H₂O₂/F⁻ oxidation of the Si-H bond in the SiGe cluster model SiH₂(GeH₃)-H, in water (3 additional explicit water molecules, 1 M preassociated etchant, stepwise oxidation) was studied in ωB97M-V/C-PCM//B3LYP-D4 (remark: this method missed its lab check), where its Gibbs free energy of the reactant complex relative to the separated reactants at 25 °C equals 34.5 kJ/mol, its Gibbs free energy of the first transition state (Si-O bond formation and 2 H transfers) relative to the separated reactants at 25 °C equals 71.1 kJ/mol, its relative Gibbs energy of the intermediate adduct (25 °C, separated reactants taken as zero) equals 63.6 kJ/mol, its Gibbs free energy of TS2 (H–O formation, Si–H and O–O cleavage, H transfer) relative to the separated reactants at 25 °C equals 122.4 kJ/mol and its Gibbs energy ΔG of the post-reactive complex relative to the reactants at infinite separation (25 °C) equals -392.4 kJ/mol.
Within PBEsol with a finer k-mesh on r2SCAN+rVV10 geometries, a shorted capacitor of wurtzite Al0.67Sc0.33N (0001) between Mo(110) electrodes (8 cation planes thick, ordered alloy with zigzag chains of the rarer cation, bcc Mo strained to fit the film, abrupt single-domain model, with Al in place of the metal of the electrode's first plane at its top interface) (remark: not checked against measurements; an electrode reconstructed) is found to have an up-polarity energy with respect to down polarity of -0.06 J/m2.
C on O's site next to Ta on Hf's site in HfZrO4 in Pc (polar orthorhombic phase, Hf and Zr in alternate (001) planes, charge 0, spin 1/2, on the O site with 2 Hf and 1 Zr at a mean 2.11 Å, about C1 symmetry, nucleus: O with 1 Hf at 2.13 Å, 2 Zr at 2.15 to 2.28 Å and 1 Ta at 2.21 Å, 2.73 Å from the atom with the most spin) was studied in DFT-HSE06 (remark: this charge is never the stable one), where its p-projected spin magnetization within the atom's PAW sphere equals 0.029 electrons.
Within r2SCAN with a full core hole, an O atom (of a hydroxyl; neighbours Zn at 1.97 Å (which has 4 O), Zn at 2.06 Å (4 O), Ga at 2.10 Å (5 O); H at 0.984 Å; 0.98 Å from the defect) at interstitial H (charge +1; as a hydroxyl; nearest metals Zn at 2.3 Å, Zn at 2.5 Å, Ga at 2.7 Å, Ga at 3.0 Å and In at 3.0 Å) in amorphous InGaZnO₄ generated with a cooling rate of 270 K/ps (broadening of 1 eV, energy axis shifted so the ZnO peak matches experiment) (remark: not checked against measurements; a learned potential made the glass) is found to have a X-ray absorption cross-section σ at O K-edge peak 1 of 2 of 1.32 Mb and a cross section at the 2nd of 2 maxima in the O K-edge NEXAFS of 1.05 Mb.
Within DFT-HSE06, Zn_Y in cubic Y₂O₃ (charge 0, spin 1/2, on the Y site with 6 O at a mean 2.28 Å, about C1 symmetry, nucleus: Zn with 4 O at 2.00 to 2.21 Å, part of the defect, 2.86 Å from the atom with the most spin) (remark: a lower, rearranged state exists; the sign means little, as η is near 1) is found to have a ⁶⁷Zn quadrupolar coupling constant C_Q of 7.63 MHz and a nuclear quadrupole coupling asymmetry η of 0.99.
Within DFT-r2SCAN, V_O-Al_La in hexagonal La₂O₃ in P3̄m1 (q = -1 e, O site (CN = 4), C1 symmetry, approximately Cs) is found to have a mean Al–O distance (defect Al to 3 O neighbours) of 1.847 angstrom and a total magnetic moment (spin contribution) of 1 μ_B.
Within r2SCAN+rVV10, one He atom in amorphous MgAl2O4 (at one cell's bottleneck, in a ring of 3 Al, 1 Mg and 4 O atoms, centred 1.67 Å from the nearest atom of the undisturbed glass, closest contact He to Al 2.06 Å, at the transition state) (remark: a learned potential made the glass) is found to have a Bader charge on He of -0.06 e, a maximum atomic displacement of the glass of 0.42 angstrom and a glass strain energy of 0.39 eV.
Cu substituting for Mo at the coincidence interface of tetragonal MoSi₂(110) with O-terminated α-quartz SiO₂(0001) (substitution at the most open Mo site, coverage one solute per 1.59 nm², 9 and 7 surface cells matched, relative rotation 19°, SiO₂ strained 4.4% and 4%) was studied in DFT-r2SCAN (remark: not checked against measurements; an idealized interface, with no sites tried inside the SiO2; the partner has distorted), where its E_seg relative to a substitutional site in bulk MoSi₂ (negative if bound) equals -2.19 eV.
Within HSE06 on r2SCAN geometries, an O atom (bonded to 1 Ga and 3 Zn; 3.18 Å from the defect) at an O vacancy with one H 3.9 Å away (charge -1; as H on metal; the missing O was bonded to 4 Zn; the metals nearest to the vacant site are Zn at 1.6 Å, Zn at 1.8 Å, Zn at 1.9 Å, Zn at 2.1 Å and Zn at 2.9 Å) in amorphous Ga-Zn oxide (Ga:Zn = 1:2) (remark: such values missed their lab check; a learned potential made the glass; it may ionize in a larger cell; metals trap two of the electrons, and in HSE06 such forms are almost never as stable as charge +1; the sign means little, as η is near 1) is found to have an oxygen-17 quadrupolar coupling C_Q of 3.24 MHz.
The band of the torsion of OH bonded to Si (one mode per cell) at the reacting site after the step O-HfCl(OH)2* + H2O → O-Hf(OH)3* + HCl (earlier: HfCl4 binds at O-H and loses Cl as HCl, then H2O replaces the grafted group's Cl with OH, releasing HCl (twice)) on alpha-cristobalite SiO₂ (101) surface carrying 4.9 × 10¹⁴ single silanols/cm² (cell area 1.6 nm²) was studied in rev-vdW-DF2 (remark: such values missed their lab check in r2SCAN+rVV10; the product may have lower forms), where its wave number (harmonic) equals 798 1/cm.
Ga-doped BaTiO₃ perovskite with 1 Ga on Ti sites and 1 interstitial hydrogen per 8 f.u. (relaxed to zero stress, lowest-energy configuration sampled, SG P1) was studied in r2SCAN+rVV10 (remark: not checked against measurements), where its effective CN of Ti atoms equals 5.2, its maximum Ti displacement from the ideal position equals 0.21 angstrom, its ⟨Ga–X⟩ bond length equals 2.021 angstrom, its smallest nearest-neighbor distance around Ga equals 1.951 angstrom, its effective CN of Ga atoms equals 5.8 and its maximum Ga displacement from the ideal position equals 0.12 angstrom.
Within B2GP-PLYP-D3(BJ)//ωB97X-D3(BJ), the gas-phase dissociation Zr(NCO)(NMe2)3 → Zr(NMe2)3 + NCO (remark: not checked against measurements) is found to have a 0 K bond dissociation energy of 5.66 eV.
Within DFT-PBEsol, the band of the Mo-O stretch of O bonded to Mo (one mode per cell) at the reacting site before the step MoO2Cl* → MoO2* + Cl* (earlier: MoO2Cl2 dissociates at its bond to Cl) on adsorbate-free Ge(100) with tilted dimers in a p(2×2) arrangement (cell area 1.3 nm²) (remark: not checked against measurements) is found to have an integrated IR absorption intensity per cell, polarised along the surface normal of 0.7 km/mol.
Within DFT-HSE06, H_i near the interfaces of Hf₀.₅Zr₀.₅O₂ with a SiO₂ interlayer on Si(001) (0.7 Å into the amorphous SiO2 from interface 2, the first interface of SiO2 with Hf0.5Zr0.5O2, bonded to 1 O at charge +1, bonded to 1 Hf + 1 Zr at charge -1, Fermi level at the VBM of Si, against H2 molecules) (remark: one site in one model; its depth differs with its charge; not checked against measurements) is found to have a formation energy for a defect charge of -1 of 0.81 eV.
a short-circuited Ag(111)/wurtzite ZnO(0001)/Ag(111) capacitor (monodomain ferroelectric 8 cation layers thick, fcc Ag strained to be commensurate with it, sharp interfaces, layers indexed from the interface where P points into the film) was studied in r2SCAN+rVV10 (remark: not checked against measurements), where its out-of-plane polar cation–anion displacement δ_z in cation plane 1 equals 0.63 angstrom, its out-of-plane polar cation–anion displacement δ_z in cation plane 2 equals 0.62 angstrom, its out-of-plane polar cation–anion displacement δ_z in cation plane 3 equals 0.62 angstrom, its out-of-plane polar cation–anion displacement δ_z in cation plane 4 equals 0.62 angstrom, its out-of-plane polar cation–anion displacement δ_z in cation plane 5 equals 0.62 angstrom and its out-of-plane polar cation–anion displacement δ_z in cation plane 6 equals 0.62 angstrom.
The etch reaction InF3(s) + 3 H2O(g) → In(OH)3(g) + 3 HF(g) of bulk solid phase of InF₃ in R-3c was studied in ωB97M-V//r2SCAN+rVV10 (remark: only r2SCAN+rVV10 has a lab check's verdict), where its net reaction energy per atom removed equals 4.36 eV.
The etch step (*Si)Ge(OH)3 + H2O(g) + H2O(g) → *SiH + Ge(OH)4(g) + H2O(g) (H2O breaking the last Ge-Si back bond, with a second H2O as the proton's relay; once the site has reacted with 2 H2O) on H/Si₀.₅Ge₀.₅(100)-(2×1) at a coverage of one H on each dimer atom (Ge site, reactant r(Ge-O) = 1.78, 1.79, 1.80 Å and r(Ge-Si) = 2.40 Å, rupture of the 2.40 Å bond, A_cell = 1.22 nm²) was studied in HSE06-D3(BJ)//r2SCAN+rVV10 (remark: not checked against measurements; may include the relief of strain in an etched pit; one random arrangement of the alloy), where its energy of the separated products relative to the separated reactants equals 0.18 eV, its relative energy of the adsorbed product state (separated reactants = 0) equals -0.79 eV and its ΔE for desorbing both volatile reaction products equals 0.97 eV.
Within HSE06 on r2SCAN geometries, a Ga atom (bonded to 5 O; 3.86 Å from the defect) at an O vacancy holding one H (charge -1; as H on metal; the missing O was bonded to 1 In and 3 Zn; nearest metals Zn at 2.0 Å, Zn at 2.2 Å, In at 2.2 Å, Zn at 2.4 Å and Zn at 3.2 Å) in amorphous indium gallium zinc oxide with an atomic ratio of In:Ga:Zn = 2:1:3 (remark: such values missed their lab check; a learned potential made the glass; it may ionize in a larger cell; metals trap two of the electrons, and in HSE06 such forms are almost never as stable as charge +1) is found to have a ⁷¹Ga quadrupole coupling constant (C_Q) of -23.2 MHz.
Within RPBE//r2SCAN+rVV10, the reaction Sb2(g) → Sb2* (adsorption of a growth species) on clean InAs(111)B-2×2 (1.92 nm² cell) (remark: not checked against measurements; a bond of the slab itself opens) is found to have an energy of adsorption (negative when energetically favourable) of -0.42 eV.
The ligand transfer Cl* + Al(CH3)3 → CH3* + AlCl(CH3)2, which hands CH3 to a top La atom (originally bonded to 8 Cl) on LaCl3(10-10) (1.96 nm² cell) was studied in rev-vdW-DF2//r2SCAN+rVV10 (remark: r2SCAN+rVV10 missed its lab check on barriers; a lower path may exist), where its ΔE‡ relative to the adsorbed state equals 1.41 eV, its energy of the TS referenced to the separated reactants equals 0.59 eV, its reverse reaction barrier with the products still adsorbed equals 0.07 eV and its maximum energy climb along the path through desorption, from any state to a later one equals 1.81 eV.
An O atom (bonded to 3 In and 1 Zn; 3.57 Å from the defect) at interstitial H (charge +1; as a hydroxyl; nearest metals In at 2.6 Å, In at 2.6 Å, In at 2.6 Å, In at 2.8 Å and In at 3.4 Å) in a-In-Zn-O (cation ratio In:Zn = 5:1) was studied in HSE06 on r2SCAN geometries (remark: such values missed their lab check; a learned potential made the glass; the sign means little, as η is near 1), where its oxygen-17 quadrupolar coupling C_Q equals -2.53 MHz.
the homogeneous gas reaction SiH(CH₃)₃ + CH₃ → SiH(CH₂)(CH₃)₂ + CH₄ (abstraction route) was studied in CCSD(T)//ωB97X-D3(BJ), where its heat of reaction ΔH at 298 K equals -14.0 kJ/mol.
A surface O atom (bonded to Zn, and to In of the adsorbate; accepting an H bond from O; 0.6 Å above the adsorbate-free surface's top heavy atom) beside the adsorbed product of the step O-In(NMe2)2* + H2O → O-In(NMe2)(OH)* + HNMe2 (earlier: In(NMe2)3 monomer binds at O-H and loses NMe2 as HNMe2) on hydroxylated (0001) surface of wurtzite ZnO with 5.6 bridging OH groups per nm² (adsorbed at an areal density of 0.92/nm²) was studied in r2SCAN on r2SCAN+rVV10 geometries (remark: the slab has an unscreened polarization field; the product may have lower forms), where its initial-state Bader charge of O (no core hole) equals -1.23 e and its q_Bader(O) with the core hole (hole charge included) equals -0.77 e.
Cuᵢ-Al_Hf in monoclinic HfO₂ in P2₁/c (charge -1, spin 1/2, about C1 symmetry, nucleus: Hf with 7 O at 2.04 to 2.27 Å, 4.53 Å from the atom with the most spin) was studied in PBEsol on HSE06 geometries (remark: this charge is never the stable one), where its Voronoi spin population of the atom equals 0.019 electrons.
Within HSE06 on r2SCAN geometries, a Ga atom (bonded to 4 O; 3.85 Å from the defect) at interstitial H (charge -1; as H on metal; nearest metals In at 1.8 Å, In at 1.9 Å, In at 2.7 Å, In at 3.0 Å and Zn at 3.2 Å) in amorphous indium gallium zinc oxide with an atomic ratio of In:Ga:Zn = 3:2:1 (remark: such values missed their lab check; a learned potential made the glass; usually not the lowest form at this charge) is found to have a ⁷¹Ga quadrupole coupling constant (C_Q) of 13.0 MHz.
Within binary-encounter-Bethe (BEB) theory on G0W0 levels//ωB97X-D3(BJ), gaseous NBr2 (name: nitrogen dibromide) (remark: not checked against measurements) is found to have an electron energy at the peak of the ionisation cross section of 66 eV.
Within RPBE ΔSCF on r2SCAN+rVV10 geometries, a Cl atom (bonded to W, and to Co and Si of the surface) of intact adsorbed WOCl4 on bare CoSi₂(111) slab whose topmost trilayer is Si–Co–Si (adsorbed at an areal density of 0.91/nm²) (remark: its lab check passed, but had no case like this; partly dissociated, with a bond stretched by over 18%; at best metastable, as a reacted form is lower) is found to have a Cl 2p3/2 core-level binding energy (CLBE, Fermi-level reference, aligned to one measured peak) of 198.53 eV.
Within optB86b-vdW on r2SCAN geometries, vacancy-mediated migration of Pd in Ru-Ti compound RuTi in Pm3̄m (Ti sublattice, paired with V_Ti, rich limits at the elemental references or the onset of spontaneous vacancy formation, other compounds not considered) (remark: the same calculation in r2SCAN missed its lab check; may not be converged with the cell's size; an upper bound; diffusion in real samples may be far faster) is found to have an activation energy for diffusion including vacancy formation in the ruthenium-rich limit of 4.88 eV and an activation energy for diffusion including vacancy formation in the titanium-rich limit of 6.41 eV.
Within DFT-HSE06, Cl on O's site in amorphous In-Ga-Zn oxide (In:Ga:Zn = 2:3:1) (remark: a learned potential made the glass; not checked against measurements; the sites that gave a value needn't be typical) is found to have a standard deviation over sites of the Fermi level, counted upwards from the conduction band minimum, at which the ion takes two electrons and parts into a neutral O vacancy and a distant ion (charge +1) of 0.44 eV.
An In atom (bonded to 5 O at 2.08 to 2.16 Å) in a-In-Ga-O (cation ratio In:Ga = 2:1) (no defects, quench #7) was studied in r2SCAN with semicore states (remark: such values missed their lab check, which had only other elements; a learned potential made the glass), where its nuclear quadrupole interaction constant C_Q(¹¹⁵In) equals 140 MHz.
P transport along the coincidence interface of Ru(0001) with TiN(111), Ti-terminated (16:13 coincidence cell, rotation angle 13.9°, TiN strained by 0.3% and 0.3%) was studied in DFT-r2SCAN (remark: this method missed its lab check; an idealized interface), where its segregation energy relative to the most stable site in bulk Ru (negative = favourable) equals -1.39 eV.
H atom transfer from adsorbed CH₂NH to the Al-terminated Ni₂Al₃(101̄1) surface, leaving CHNH* was studied in RPBE//rev-vdW-DF2, where its activation barrier relative to the adsorbed reactant equals 0.78 eV and its E_TS − E(gas-phase reactant) equals -1.25 eV.